{"compound": "Ge on Ga's site near the interface of amorphous Al2O3 on amorphous InGa3Zn2O8", "system": "0.6 Å into the amorphous InGa3Zn2O8 from interface 1, at a site bonded to 4 O", "method": "DFT-HSE06", "remark": "one site in one model; one charge is only metastable; the glass itself may hold the carrier; this method missed its lab check", "(+1/-1) charge transition level above the VBM of amorphous InGa3Zn2O8 [eV]": 3.51, "E_CBM(a-InGa3Zn2O8) − ε(+1/-1) [eV]": -0.65, "(+1/-1) charge transition level above the VBM of amorphous Al2O3 [eV]": 3.26, "E_CBM(a-Al2O3) − ε(+1/-1) [eV]": 2.18, "(0/-1) charge transition level above the VBM of amorphous InGa3Zn2O8 [eV]": 2.87, "E_CBM(a-InGa3Zn2O8) − ε(0/-1) [eV]": -0.01}